Computed values

Task: estimate the r²SCAN result for SrIrCuAl5 (Imm2).
Answer: states at Fermi level with spin-orbit coupling 0.28 per eV per atom

Q: What does r²SCAN+U give for NiV11O18 (P1)?
A: The energy of formation is -2.42 eV/atom.

Task: estimate the r²SCAN result for Ra2AlCmO5 (P21/m).
Answer: nearest neighbours (Al–O) 1.77 Å, nearest neighbours (Cm–O) 2.27 Å and nearest neighbours (Ra–O) 2.74 Å

Q: What does HSE06 give for Cs2KPb2Cl7 (I4/mmm)?
A: The calculated band gap is 3.22 eV.